Computed values

Crystal  Space group  Method  Result
orthorhombic perovskite CaCsI₃  -  r2SCAN+rVV10  rms displacement of Cs along the a axis at 298 K 0.224 angstrom; RMS atomic displacement (Cs, b axis, 298 K) 0.193 angstrom; rms displacement of Cs along c at 298 K 0.236 angstrom; rms displacement of Ca along the a axis at 298 K 0.137 angstrom; RMS atomic displacement (Ca, b axis, 298 K) 0.138 angstrom; rms displacement of Ca along c at 298 K 0.146 angstrom
BaCo(SeO3)2  Pnma  r2SCAN+U  rms displacement of Se along the a axis at 298 K 0.087 angstrom; RMS atomic displacement (Se, b axis, 298 K) 0.084 angstrom; rms displacement of Se along c at 298 K 0.094 angstrom; rms displacement of O along the a axis at 298 K 0.110 angstrom; RMS atomic displacement (O, b axis, 298 K) 0.117 angstrom; rms displacement of O along c at 298 K 0.122 angstrom
InMnS₄Sc  Imma  r²SCAN  rms displacement of In along the a axis at 298 K 0.099 angstrom; RMS atomic displacement (In, b axis, 298 K) 0.096 angstrom; rms displacement of In along c at 298 K 0.098 angstrom; rms displacement of S along the a axis at 298 K 0.100 angstrom; RMS atomic displacement (S, b axis, 298 K) 0.098 angstrom; rms displacement of S along c at 298 K 0.102 angstrom
CrO₂₄P₆Sb₃  R3  r2SCAN+U  rms displacement of O along c at 298 K 0.105 angstrom; 298 K rms displacement ⟨u_⊥c²⟩^(1/2) of oxygen atoms 0.097 angstrom